Q: What does DFT-PBEsol give for double perovskite Cs2NaYCl6?
A: The shear modulus (Hill average) is 11.39 GPa, the Young's modulus (Hill average) is 28.92 GPa, the elastic constant C11 is 42.95 GPa, the elastic constant C12 is 9.85 GPa and the elastic constant C44 is 8.84 GPa.